First-principles data

compound, case, theory, remark, result
amorphous SiO2 with 4.1×10¹⁴ OH/cm², "reaction O-H* + Si2Cl6 → O-Si(SiCl3)Cl2* + HCl at a full inhibitor layer of (dimethylamino)trimethylsilane (bound by SiMe3(NMe2) + H* → SiC3H9* + C2H7N; 2.8 per nm²), less one molecule per cell,, at a gas pressure of 10 Pa, in a 1.45 nm² simulation cell", transition-state theory on optB88-vdW//r²SCAN+rVV10, not checked against measurements; one patch of a glass that a learned potential made; the slab has a lower form; with estimated vibrations, "Arrhenius activation energy for reaction from the adsorbed state (400 °C) 1.18 eV; decadic logarithm of the rate coefficient in s⁻¹ for reaction out of the adsorbed state at 400 °C 2.9; lg(k_rev/s⁻¹), T = 400 °C 4.7; log10 k_des (k_des in s⁻¹) for the gaseous product at 400 °C 13.0; log10 of the reaction probability per surface collision at 400 °C -9.0"
a-Si3N4 with an areal density of 4.3 per nm² for NH2 and 4.3 per nm² for NH, "reaction [CHO2]* + Mo(CO)6 → [CHO2]Mo(CO)5* + CO at a full inhibitor layer of HCOOH (bound by HCOOH + NH2* → CHO2* + NH3; 4.3 per nm²), at a gas pressure of 10 Pa, in a 1.16 nm² simulation cell", transition-state theory on r²SCAN+rVV10, not checked against measurements; an unconfirmed saddle; its edge-sharing tetrahedra may be unusually reactive; one patch of a glass that a learned potential made; the slab has a lower form; with estimated vibrations, "Arrhenius activation energy for reaction from the adsorbed state (250 °C) 1.33 eV; base-10 logarithm of the Arrhenius A factor for reaction from the adsorbed precursor state in s⁻¹ at 250 °C 13.0; decadic logarithm of the rate coefficient in s⁻¹ for reaction out of the adsorbed state at 250 °C 0.2; lg(k_rev/s⁻¹), T = 250 °C 8.0; log10 of the reaction probability per surface collision at 250 °C -11.9"
clean tungsten (110) surface, "reaction C4H10O3P* + H2 → BuPO3H2 + H* at a full inhibitor layer of butylphosphonic acid (bound by BuPO3H2 → PC4H10O3* + ½ H2; 5.4 per nm²), at a gas pressure of 10 Pa, in a 1.48 nm² simulation cell", transition-state theory on rev-vdW-DF2//r²SCAN+rVV10, r2SCAN+rVV10 missed its lab check on layers' densities and losses, "Arrhenius activation energy for reaction from the adsorbed state (250 °C) 1.36 eV; decadic logarithm of the rate coefficient in s⁻¹ for reaction out of the adsorbed state at 250 °C 0.0; lg(k_rev/s⁻¹), T = 250 °C 9.5; E_a for desorption of the gaseous product (Arrhenius, 250 °C) 1.49 eV; log10 k_des (k_des in s⁻¹) for the gaseous product at 250 °C 7.9; log10 of the reaction probability per surface collision at 250 °C -18.3"
amorphous Al2O3 with 7.2×10¹⁴ OH/cm², "reaction O-H* + WCl5 → O-WCl4* + HCl, at a gas pressure of 10 Pa, in a 1.11 nm² simulation cell", transition-state theory on optB88-vdW//r²SCAN+rVV10, r2SCAN+rVV10 missed its lab check on sticking probabilities; a lower path may exist; includes a surface proton's move; one patch of a glass that a learned potential made; the adsorbed molecule has a nearly broken bond; the slab has a lower form; with estimated vibrations, Arrhenius activation energy for reaction from the adsorbed state (250 °C) 0.76 eV; decadic logarithm of the rate coefficient in s⁻¹ for reaction out of the adsorbed state at 250 °C 6.4
clean TiN (100) facet, "reaction Ru(tmm)(CO)3 → Ru(tmm)(CO)2* + CO* (Ru(tmm)(CO)3 = tricarbonyl(trimethylenemethane)ruthenium) at a full inhibitor layer of 3-hexyne (bound by hexyne → C6H9* + ½ H2; 2.8 per nm²), at a gas pressure of 10 Pa, in a 1.78 nm² simulation cell", transition-state theory on rev-vdW-DF2//r²SCAN+rVV10, "not checked against measurements; from a constrained structure, not a true saddle; its electronic state is in doubt; with estimated vibrations", "Arrhenius activation energy for reaction from the adsorbed state (250 °C) 1.87 eV; decadic logarithm of the rate coefficient in s⁻¹ for reaction out of the adsorbed state at 250 °C -4.9; lg(k_rev/s⁻¹), T = 250 °C 4.0; log10 of the site-normalised forward rate (s⁻¹) at 250 °C, reverse step neglected -16.2"
clean ruthenium (0001) surface, "reaction Hf(NMe2)4 → C8H23HfN4* + H* (by C-H scission; Hf(NMe2)4 = tetrakis(dimethylamido)hafnium) at a full inhibitor layer of pivalic acid (bound by tBuCOOH → C5H9O2* + ½ H2; 3.8 per nm²), less one molecule per cell,, at a gas pressure of 10 Pa, in a 1.57 nm² simulation cell", transition-state theory on optB88-vdW//r²SCAN+rVV10, "not checked against measurements; the inhibitors move aside, over an unknown barrier; with estimated vibrations", "Arrhenius activation energy for reaction from the adsorbed state (250 °C) 0.65 eV; decadic logarithm of the rate coefficient in s⁻¹ for reaction out of the adsorbed state at 250 °C 2.3; lg(k_rev/s⁻¹), T = 250 °C 10.9; log10 of the reaction probability per surface collision at 250 °C -5.6"
clean copper (111) surface, "reaction CF3COOH → O2CCF3* + H*, at a gas pressure of 10 Pa, in a 0.88 nm² simulation cell", transition-state theory on rev-vdW-DF2//r²SCAN+rVV10, this method missed its lab check on sticking probabilities, "Arrhenius activation energy for reaction from the adsorbed state (250 °C) 0.36 eV; decadic logarithm of the rate coefficient in s⁻¹ for reaction out of the adsorbed state at 250 °C 9.5; lg(k_rev/s⁻¹), T = 250 °C 5.0; log10 of the reaction probability per surface collision at 250 °C -4.3"